Computed values

SbTe$_2$Se$_6$ in C2/m
functional: r2SCAN+rVV10
calculated electronic band gap: 0.00 eV

Rb3Y(BO3)2 in P-3m1
functional: an optimally tuned hybrid with spin-orbit coupling
calculated electronic band gap: 5.98 eV

La$_3$Sc$_5$O$_{12}$ in Ia$\bar{3}$d
functional: hybrid DFT (HSE06)
calculated electronic band gap: 5.23 eV

SrTiGeO$_5$ in P2$_1$/c
functional: r2SCAN+rVV10
calculated electronic band gap: 3.34 eV

BaMn$_2$O$_4$ in P2$_1$/m
functional: hybrid DFT (HSE06)
calculated electronic band gap: 3.15 eV

NH$_3$BH$_3$ in Cmc2$_1$
functional: r2SCAN+rVV10
calculated electronic band gap: 6.45 eV

Ag2CdSnTe4 in I-42m
functional: HSE06+D3
calculated electronic band gap: 0.70 eV

Pb$_3$GeO$_5$ in P2$_1$
functional: G0W0 with spin-orbit coupling
calculated electronic band gap: 3.72 eV

SnGe$_2$O$_6$ in C2/c
functional: hybrid DFT (HSE06)
calculated electronic band gap: 4.22 eV

Sr$_{16}$Nb$_7$SbO$_{24}$N$_8$ in Amm2
functional: DFT (r2SCAN)
calculated electronic band gap: 0.95 eV

wurtzite-derived Zn$_3$MoN$_4$
functional: DD-RSH-CAM with spin-orbit coupling
calculated electronic band gap: 3.75 eV

In32As24P8Cl in Imm2, no spin
functional: r2SCAN+rVV10
calculated electronic band gap: 0.00 eV

V$_3$Mn$_4$Al in Pmmm
functional: DFT (r2SCAN)
calculated electronic band gap: 0.00 eV

alpha-As$_2$Se$_3$
functional: an optimally tuned hybrid with spin-orbit coupling
calculated electronic band gap: 2.22 eV
lab value: band gap = 1.8 eV

Ag$_2$InBSe$_4$ in I$\bar{4}$
functional: DD-r2SCANH with spin-orbit coupling
calculated electronic band gap: 1.69 eV

Na$_2$CuAlP$_2$ in Ibam
functional: DD-r2SCANH with spin-orbit coupling
calculated electronic band gap: 2.23 eV